With rev-vdW-DF2, we obtain for Br substituting for one Al atom at a depth of 5.4 Å in Al-terminated Al₃Ti(110) a Br z-coordinate relative to the top atoms of the clean slab (positive towards vacuum) of -5.28 Å, a distance of Br from the ideal lattice position of 0.07 Å, a r(Br–nearest Ti) of 2.79 Å, a r(Br–nearest Al) of 2.80 Å, an atoms-in-molecules (AIM) charge of bromine of -0.98 e and a largest atomic displacement in the host lattice of 0.22 Å.